At the r2SCAN meta-GGA level, NbC8 (space group P6/mmm) shows a crystallographic density Dx of 3.72 g/cm^3, an E_hull (compound itself excluded from the hull) of 471 meV/atom, a cohesive energy per atom of 7.15 eV atom⁻¹ and a DOS at the Fermi level of 0.19 per eV per atom.
According to r2SCAN meta-GGA, BeMn2 (space group I4/mcm) has a crystallographic density Dx of 5.79 g/cm^3, a cohesive energy per atom of 3.50 eV atom⁻¹ and a DOS at the Fermi level of 0.65 per eV per atom.
At the r2SCAN meta-GGA level, Li3Be2(PO4)F4 (space group P-4) shows a crystallographic density Dx of 2.47 g/cm^3, an E_hull (compound itself excluded from the hull) of 42 meV/atom and a cohesive energy per atom of 5.16 eV atom⁻¹.
According to r2SCAN meta-GGA, Sc3Be2O2N3 (space group Cmc21) has a crystallographic density Dx of 3.84 g/cm^3, an E_hull (compound itself excluded from the hull) of 89 meV/atom and a cohesive energy per atom of 6.38 eV atom⁻¹.
Experimentally, TaAs2 (NbAs2 type, C2/m) has a density of 10.34 g/cm³ (X-ray density, X-ray diffraction). According to r2SCAN meta-GGA, TaAs2 (space group P21/c) has a crystallographic density Dx of 9.09 g/cm^3, an E_hull (compound itself excluded from the hull) of 434 meV/atom, a cohesive energy per atom of 4.67 eV atom⁻¹ and a DOS at the Fermi level of 0.64 per eV per atom.
At the r2SCAN meta-GGA level, Cr3TaS8 (space group P-6m2) shows a crystallographic density Dx of 4.39 g/cm^3, an E_hull (compound itself excluded from the hull) of 186 meV/atom, a cohesive energy per atom of 4.29 eV atom⁻¹ and a DOS at the Fermi level of 0.19 per eV per atom.
At the r²SCAN+U level, Pt2CrTiO6 (space group Cmmm) shows a crystallographic density Dx of 8.60 g/cm^3, an E_hull (compound itself excluded from the hull) of 142 meV/atom and a DOS at the Fermi level of 0.24 per eV per atom.
At the r²SCAN+rVV10 level, Y3AlSb4 (space group P63/mmc) shows a crystallographic density Dx of 5.21 g/cm^3, an E_hull (compound itself excluded from the hull) of 183 meV/atom, a cohesive energy per atom of 4.42 eV atom⁻¹ and a DOS at the Fermi level of 0.07 per eV per atom.
According to r2SCAN meta-GGA, K2CoO3 (space group Cmcm) has a crystallographic density Dx of 3.45 g/cm^3, an E_hull (compound itself excluded from the hull) of 46 meV/atom and a cohesive energy per atom of 3.95 eV atom⁻¹.
At the r2SCAN meta-GGA level, V2Nb3Ge (space group C2) shows a crystallographic density Dx of 7.90 g/cm^3 and a DOS at the Fermi level of 0.95 per eV per atom.
At the r²SCAN+rVV10 level, CdTh5Se4 (space group C2/m) shows a crystallographic density Dx of 9.73 g/cm^3, an E_hull (compound itself excluded from the hull) of 83 meV/atom, a cohesive energy per atom of 5.74 eV atom⁻¹ and a DOS at the Fermi level of 0.73 per eV per atom.
At the r²SCAN+U level, MnNiBi2O6 (space group C2/c) shows a crystallographic density Dx of 8.87 g/cm^3 and an E_hull (compound itself excluded from the hull) of 15 meV/atom.
At the r²SCAN+U level, Cr2Si5O12 (space group Cmmm) shows a crystallographic density Dx of 2.25 g/cm^3 and an E_hull (compound itself excluded from the hull) of 60 meV/atom.
At the r2SCAN meta-GGA level, Ni4ScP2 (space group R-3m) shows a crystallographic density Dx of 6.56 g/cm^3, an E_hull (compound itself excluded from the hull) of 125 meV/atom, a cohesive energy per atom of 4.92 eV atom⁻¹ and a DOS at the Fermi level of 0.77 per eV per atom.
At the r2SCAN meta-GGA level, LaLuMgAl (space group F-43m) shows a crystallographic density Dx of 5.84 g/cm^3, an E_hull (compound itself excluded from the hull) of 36 meV/atom, a cohesive energy per atom of 3.65 eV atom⁻¹ and a DOS at the Fermi level of 0.58 per eV per atom.
At the r2SCAN meta-GGA level, Ga3C (space group C2) shows a crystallographic density Dx of 5.86 g/cm^3, an E_hull (compound itself excluded from the hull) of 116 meV/atom, a cohesive energy per atom of 3.92 eV atom⁻¹ and a DOS at the Fermi level of 0.11 per eV per atom.